Calculated properties

gaseous AlCl2(dmae) (name: dichloro(2-dimethylaminoethoxo)aluminium) was studied in CCSD(T)//ωB97X-D3(BJ) (remark: not checked against measurements), where its IP_vert equals 10.15 eV and its adiabatic IP equals 9.48 eV.